r2SCAN+rVV10 predicts that the (21-31) Na3AuSe2 surface (R-3c, no. 167) (remark: may be polar) has a surface formation energy of 0.49 J m-2.
r2SCAN gives the (111) HfVSi surface (P4/nmm, no. 129) a surface formation energy of 2.41 J m-2.
r2SCAN+rVV10 predicts that the (001) ZnGaSnBi3 surface (Imm2, no. 44) has a surface formation energy of 0.44 J m-2.
r2SCAN+rVV10 predicts that the (102) surface of AgHg2BS4 (I-4) has a surface formation energy of 0.37 J m-2.
r2SCAN+rVV10 predicts that the (100) Ca2LaGeN surface (P4/mmm, no. 123) has a surface formation energy of 1.11 J m-2.
r2SCAN+rVV10 predicts that the (112) KWN2 surface (I-42d, no. 122) (remark: perhaps lowered by a distortion) has a surface formation energy of 0.66 J m-2.
r2SCAN gives the (110) surface of tetragonal LaC2 (I4/mmm) a surface formation energy of 0.66 J m-2.
PBEsol predicts that the (010) ZrGe2 surface (Cmcm, no. 63) has a surface formation energy of 1.46 J m-2.
r2SCAN+rVV10 predicts that the (131) β-LuAlB4 surface has a surface formation energy of 2.31 J m-2.
r2SCAN gives the (22-43) MoGe2 surface (P6222, no. 180) a surface formation energy of 1.37 J m-2.
r2SCAN predicts that the (100) surface of Ag18CoN6Se5O18 (P3) has a surface formation energy of 0.45 J m-2.
r2SCAN+rVV10 gives the (211) Ba4GeAs4 surface (P-43n, no. 218) a surface formation energy of 0.79 J m-2.
r2SCAN+rVV10 predicts that the (100) UCl4F surface (I4/m, no. 87) has a surface formation energy of 0.11 J m-2.
r2SCAN+rVV10 gives the (011) Sr3Ge2O7 surface (P21/m, no. 11) (remark: perhaps lowered by a distortion) a surface formation energy of 0.63 J m-2.
r2SCAN predicts that the (10-2) AgAsO3 surface (P-1, no. 2) has a surface formation energy of 0.43 J m-2.
r2SCAN predicts that the (110) ScTiO surface (P4/nmm, no. 129) has a surface formation energy of 1.49 J m-2.
r2SCAN gives the (10-1) SnGeTe2 surface (Pm, no. 6) a surface formation energy of 0.24 J m-2.
LDA gives the (01-11) surface of Ni2SnSe3 (P-3m1) (no spin) a surface formation energy of 0.61 J m-2.
r2SCAN predicts that the (112) Ga2GeSe surface (I-42d, no. 122) has a surface formation energy of 0.76 J m-2.
r2SCAN gives the (010) surface of Y4InTe3 (Cmmm) a surface formation energy of 0.57 J m-2.
r2SCAN+rVV10 predicts that the (100) AgBiTe surface (C2/m, no. 12) has a surface formation energy of 0.27 J m-2.
r2SCAN+rVV10 gives the (31-1) Tm5Te8 surface (C2/m, no. 12) a surface formation energy of 0.54 J m-2.
r2SCAN+rVV10 gives the (001) Gd7Ir2Te2 surface (Imm2, no. 44) a surface formation energy of 0.98 J m-2.
r2SCAN+rVV10 predicts that the (010) surface of Mg4Te3Se (Pmn21) has a surface formation energy of 0.46 J m-2.